Ni2Si on 6H-SiC(000-1) by r²SCAN -> interfacial energy per unit area (γ_int) 1.85 J/m²
ScIr on AlGaN2(000-1) by r²SCAN -> interfacial energy per unit area (γ_int) 1.32 J/m²
Mg5Ga2 on β-Ga2O3(100) by r²SCAN -> interfacial energy per unit area (γ_int) -1.73 J/m²
ZrGe on AlGaSb2(001) by r²SCAN -> interfacial energy per unit area (γ_int) 0.79 J/m²
Cr3Ge on Ge(001) by r²SCAN -> interfacial energy per unit area (γ_int) 1.78 J/m²
MoB on diamond(001) by r²SCAN -> interfacial energy per unit area (γ_int) 5.07 J/m²
TaRu on ZnO(000-1) by r²SCAN -> interfacial energy per unit area (γ_int) -1.16 J/m²
YPt3 on InGaAs2(001) by r²SCAN -> interfacial energy per unit area (γ_int) 0.32 J/m²
V5Si3 on Si(110), with Sr segregated at the interface by r²SCAN -> interfacial energy per unit area (γ_int) 1.21 J/m²
Er3Si5 on BeTe(110) by r²SCAN -> interfacial energy per unit area (γ_int) -0.02 J/m²
ZrW2 on AlN(000-1) by r²SCAN -> interfacial energy per unit area (γ_int) 1.77 J/m²
WSi2 on AlGaAs2(001) by r²SCAN -> interfacial energy per unit area (γ_int) 2.33 J/m²
SrGe on Ge(110) by r²SCAN -> interfacial energy per unit area (γ_int) 0.48 J/m²
Ti3AlC2 on AlGaN2(10-10) by r²SCAN -> interfacial energy per unit area (γ_int) -1.91 J/m²
IrGe on AlGaN2(10-10) by r²SCAN -> interfacial energy per unit area (γ_int) 1.69 J/m²
YGa2 on diamond(001) by r²SCAN -> interfacial energy per unit area (γ_int) 4.25 J/m²
Hf2Pd on 3C-SiC(110) by r²SCAN -> interfacial energy per unit area (γ_int) 1.55 J/m²
Hf3Rh5 on GaN(000-1) by r²SCAN -> interfacial energy per unit area (γ_int) 1.92 J/m²
HfIr3 on ZnO(000-1) by r²SCAN -> interfacial energy per unit area (γ_int) -0.27 J/m²
TaAl3 on AlP(001) by r²SCAN -> interfacial energy per unit area (γ_int) 1.29 J/m²
ZrN on GaAs(110) by r²SCAN -> interfacial energy per unit area (γ_int) 1.46 J/m²
ScB12 on Ge(111) by r²SCAN -> interfacial energy per unit area (γ_int) 1.60 J/m²
Ti2Ga on BeTe(110) by r²SCAN -> interfacial energy per unit area (γ_int) 0.64 J/m²
Pt on GaN(0001) by r²SCAN -> interfacial energy per unit area (γ_int) -0.52 J/m²
LaOs2 on CdTe(001) by r²SCAN -> interfacial energy per unit area (γ_int) -0.74 J/m²
YCu5 on 3C-SiC(110) by r²SCAN -> interfacial energy per unit area (γ_int) 1.66 J/m²
NbB2 on 4H-SiC(000-1) by r²SCAN -> interfacial energy per unit area (γ_int) 1.35 J/m²
TiZn3 on 4H-SiC(000-1) by r²SCAN -> interfacial energy per unit area (γ_int) 1.35 J/m²
TaGe2 on AlGaN2(10-10) by r²SCAN -> interfacial energy per unit area (γ_int) 1.33 J/m²
Li on InAs(110) by r²SCAN -> interfacial energy per unit area (γ_int) -3.14 J/m²
TaC on AlN(0001) by r²SCAN -> interfacial energy per unit area (γ_int) 1.62 J/m²
ScPt3 on Si(110) by r²SCAN -> interfacial energy per unit area (γ_int) -0.10 J/m²